compound & system & theory & remark & ionization energy [eV] \\
\hline
Al5InTe3Se3 & sheet, +4% biaxial strain in its plane & HSE06@PBE & doubtful & 5.63 \\
Zn$_3$Pb$_2$SiCl$_{18}$ & two-dimensional crystal & r2SCAN & - & 8.07 \\
AlPS$_4$ & two-dimensional crystal & HSE06 & - & 6.90 \\
WTe$_2$ & two-dimensional crystal, +3% uniaxial strain along the shortest lattice vector & PBE & - & 4.75 \\
Al$_2$BN$_3$ & two-dimensional crystal & PBE+D3 & - & 5.35 \\
Cr$_2$I$_2$ClBr$_3$ & two-dimensional crystal, biaxial strain ε$_∥$ = +1% & HSE06 & doubtful & 7.26 \\
SnSe & two-dimensional crystal, biaxial strain ε$_∥$ = +1% & PBE & doubtful: the k-points may have missed a band edge, or a crossing of bands & 4.26 \\
P & sheet & HSE06@PBE & - & 6.63 \\
W$_2$Se$_3$S & two-dimensional crystal, +2% uniaxial strain along the shortest lattice vector & PBE & - & 5.24 \\
WS$_2$ & two-dimensional crystal, biaxial strain ε$_∥$ = -1% & HSE06 & - & 6.19 \\
Sb$_2$Te$_3$ & two-dimensional crystal & PBEsol & - & 4.95 \\
TiSnS$_4$ & two-dimensional crystal & PBE & - & 6.39 \\
GeSSe & sheet & LAK & doubtful & 6.14 \\
WMoS4 & sheet, +1.5% uniaxial strain along a shortest lattice vector & SCAN & - & 6.06 \\
Mg2ZnCl6 & sheet & PBEsol & - & 7.95 \\
MnNiCl$_4$ & two-dimensional crystal & PBE & - & 6.15 \\
Al2SeS & sheet & PBEsol & doubtful & 6.08 \\
GaTe & two-dimensional crystal, biaxial strain ε$_∥$ = -1% & r2SCAN & - & 5.54 \\
Ge$_2$SSe & two-dimensional crystal & HSEsol & - & 4.64 \\
Bi2S3 & sheet, -1% biaxial strain in its plane & SCAN & - & 6.12 \\
CrMoO$_6$ & two-dimensional crystal & r²SCAN+SOC & doubtful & 9.12 \\
GaAlTe2 & sheet & PBE0@PBE & doubtful & 6.26 \\
Ge3S4Se2 & sheet, on the lattice of Sn3S4Se2 & PBE & doubtful & 6.34 \\
InGaSSe & two-dimensional crystal & PBE+D3(BJ) & - & 5.78 \\
Ga$_2$TeSe & two-dimensional crystal, +2% uniaxial strain along the shortest lattice vector & r2SCAN & doubtful & 5.89 \\
CuTe$_2$Cl & two-dimensional crystal, biaxial strain ε$_∥$ = +1.2% & PBEsol & - & 5.13 \\
Sb3BiSe2Te4 & sheet & PBEsol & - & 5.17 \\
Sn$_2$SeS$_3$ & two-dimensional crystal, biaxial strain ε$_∥$ = +1.5% & revPBE & - & 6.56 \\
TlGaSe$_2$ & two-dimensional crystal & LDA & doubtful & 5.14 \\
SnBiInTe$_4$ & two-dimensional crystal & HSE06@PBE & doubtful & 5.03 \\
Sn$_3$Se$_4$S$_2$ & two-dimensional crystal & r2SCAN & - & 6.57 \\
MoSeTe & two-dimensional crystal & PBEsol & doubtful & 4.85 \\